Calculated properties

Y6NiI10 (P-1), Te substituting for I (site 2 of 5), 10% Te; DFT (PBEsol); total magnetization of the cell 1 μB; max. atomic spin moment ms 0.071 μB
tetragonal Ga₄Ba(100) surface (I4/mmm, tetragonal), 11.3 Å thin film; DFT (PBEsol) (remark: doubtful); DOS within ~0.2 eV of EF 0.487 states/eV per atom
tetragonal Al₅AgCo₄ (P4/mmm, tetragonal); hybrid DFT (HSE06) (remark: doubtful: it includes the strain energy of another functional's geometry); formation energy from the elements -0.4 eV per atom
orthorhombic In₆Pt₂PrLaMg₂ (Pmm2, orthorhombic); DFT (r2SCAN); calculated Eg 0.0 eV
tetragonal Ir₃HfY₂ (P4/mmm, tetragonal), neutral hafnium antisite on the yttrium site, pure-element reservoirs, 24-atom supercell; hybrid DFT (HSE06) (remark: doubtful: it includes the strain energy of another functional's geometry); ΔEf 0.1 eV
14H-PbI2 (P3m1), sheet, 4 layers; r2SCAN+rVV10+SOC; EA 4.4 eV
GaAu, (10-10)-oriented film, approximately 10 Å thick; vdW-DF-cx; work function Φ 4.2 eV
rhombohedral ZrS₂ (R-3m, rhombohedral); DFT (LDA); hole effective mass mh* harmonically averaged over directions 0.649 m₀